Computed values

| Compound | System | Method | Remark | gas pressure at 25 °C as log₁₀(p/bar) | gas pressure at 100 °C as log₁₀(p/bar) | gas pressure at 400 °C as log₁₀(p/bar) |
|---|---|---|---|---|---|---|
| additional O atom in a-W$_2$N | mean over cells, most stable site half filled in equilibrium with ideal triplet O2 gas | RPBE on rescaled r2SCAN geometries | not checked against measurements; a cell of the glass isn't fully settled; a learned potential made the glass | -71.4 | -55.1 | -26.3 |
| additional O atom in a-MoN | mean over cells, most stable site half filled in equilibrium with ideal triplet O2 gas | r2SCAN | not checked against measurements; a most stable site has a host atom moved to another place, and a lower one may have been missed; a learned potential made the glass | -95.1 | -74.1 | -36.9 |
| additional O atom in a-Al$_{60}$Ti$_{40}$ | mean over cells, most stable site half filled in equilibrium with ideal triplet O2 gas | RPBE on rescaled r2SCAN geometries | not checked against measurements; a learned potential made the glass | -131.3 | -103.0 | -52.9 |
| an extra F atom in amorphous TaN | mean over cells, most stable site half filled in equilibrium with ideal F2 gas | r2SCAN | not checked against measurements; a learned potential made the glass | -128.4 | -100.8 | -52.1 |
| additional O atom in a-Ta$_{50}$C$_{25}$N$_{25}$ | mean over cells, most stable site half filled in equilibrium with ideal triplet O2 gas | r2SCAN | not checked against measurements; a most stable site has a host atom moved to another place, and a lower one may have been missed; a learned potential made the glass | -121.6 | -95.3 | -48.6 |
| an extra O atom in amorphous Mo2C | mean over cells, most stable site half filled in equilibrium with ideal triplet O2 gas | PBEsol on rescaled r2SCAN geometries | not checked against measurements; a learned potential made the glass | -78.2 | -60.5 | -29.3 |
| additional F atom in a-Ta$_{36}$Si$_{14}$N$_{50}$ | mean over cells, most stable site half filled in equilibrium with ideal F2 gas | RPBE on rescaled r2SCAN geometries | not checked against measurements; a cell of the glass isn't fully settled; a learned potential made the glass | -103.5 | -80.9 | -40.9 |
| additional H atom in a-Ti$_{60}$Ni$_{40}$ | mean over cells, most stable site half filled in equilibrium with ideal H2 gas | PBEsol on rescaled r2SCAN geometries | the same calculation in r2SCAN missed its lab check on diffusion barriers; a learned potential made the glass | -21.9 | -16.1 | -5.7 |
| additional F atom in a-MoN | mean over cells, most stable site half filled in equilibrium with ideal F2 gas | PBEsol on rescaled r2SCAN geometries | not checked against measurements; a most stable site has a host atom moved to another place, and a lower one may have been missed; a learned potential made the glass | -95.7 | -74.8 | -37.7 |
| additional H atom in a-MoN | mean over cells, most stable site half filled in equilibrium with ideal H2 gas | PBEsol on rescaled r2SCAN geometries | not checked against measurements; a learned potential made the glass | -6.7 | -4.0 | 0.9 |
| additional H atom in a-TaN | mean over cells, most stable site half filled in equilibrium with ideal H2 gas | PBEsol on rescaled r2SCAN geometries | not checked against measurements; a learned potential made the glass | -6.8 | -4.1 | 0.9 |
| additional Cl atom in a-Ru$_{50}$Ta$_{50}$ | mean over cells, most stable site half filled in equilibrium with ideal Cl2 gas | PBEsol on rescaled r2SCAN geometries | not checked against measurements; a site's energy may be too low, if the glass itself settled; a learned potential made the glass | 28.9 | 24.9 | 17.8 |
| additional O atom in a-WSi$_2$ | mean over cells, most stable site half filled in equilibrium with ideal triplet O2 gas | RPBE on rescaled r2SCAN geometries | not checked against measurements; the glass itself settled at a site, which makes this unsure; a learned potential made the glass | -71.2 | -55.0 | -26.3 |
| an extra O atom in amorphous Ta4N | mean over cells, most stable site half filled in equilibrium with ideal triplet O2 gas | PBEsol on rescaled r2SCAN geometries | not checked against measurements; a most stable site has a host atom moved to another place, and a lower one may have been missed; a learned potential made the glass | -131.0 | -102.7 | -52.8 |
| additional F atom in a-Mo$_2$C | mean over cells, most stable site half filled in equilibrium with ideal F2 gas | r2SCAN | not checked against measurements; a most stable site has a host atom moved to another place, and a lower one may have been missed; a site's energy may be too low, if the glass itself settled; a learned potential made the glass | -57.3 | -44.1 | -20.7 |
| an extra F atom in amorphous W2N | mean over cells, most stable site half filled in equilibrium with ideal F2 gas | r2SCAN | not checked against measurements; the glass itself settled at a site, which makes this unsure; a most stable site has a host atom moved to another place, and a lower one may have been missed; a cell of the glass isn't fully settled; a learned potential made the glass | -95.7 | -74.8 | -37.8 |
| additional N atom in a-Ti$_{42}$Si$_8$N$_{50}$ | mean over cells, most stable site half filled in equilibrium with ideal N2 gas | PBEsol on rescaled r2SCAN geometries | not checked against measurements; the glass itself settled at a site, which makes this unsure; a most stable site has a host atom moved to another place, and a lower one may have been missed; a learned potential made the glass | -66.2 | -51.1 | -24.4 |
| additional H atom in a-Ir$_{45}$Ta$_{55}$ | mean over cells, most stable site half filled in equilibrium with ideal H2 gas | PBEsol on rescaled r2SCAN geometries | the same calculation in r2SCAN missed its lab check on diffusion barriers; a learned potential made the glass | -11.0 | -7.4 | -1.0 |
| an extra O atom in amorphous TiSi | mean over cells, most stable site half filled in equilibrium with ideal triplet O2 gas | r2SCAN | not checked against measurements; a site's energy may be too low, if the glass itself settled; a most stable site has a host atom moved to another place, and a lower one may have been missed; a learned potential made the glass | -126.9 | -99.4 | -51.0 |
| an extra F atom in amorphous Ti35Al15N50 | mean over cells, most stable site half filled in equilibrium with ideal F2 gas | PBEsol on rescaled r2SCAN geometries | not checked against measurements; a most stable site has a host atom moved to another place, and a lower one may have been missed; a learned potential made the glass | -148.0 | -116.5 | -60.7 |
| additional H atom in a-W$_2$N | mean over cells, most stable site half filled in equilibrium with ideal H2 gas | r2SCAN | not checked against measurements; the glass itself settled at a site, which makes this unsure; a learned potential made the glass | -1.6 | 0.1 | 3.2 |
| additional O atom in a-Ti$_{35}$Si$_{22}$N$_{43}$ | mean over cells, most stable site half filled in equilibrium with ideal triplet O2 gas | r2SCAN | not checked against measurements; a site's energy may be too low, if the glass itself settled; a most stable site has a host atom moved to another place, and a lower one may have been missed; a learned potential made the glass | -133.9 | -105.1 | -54.0 |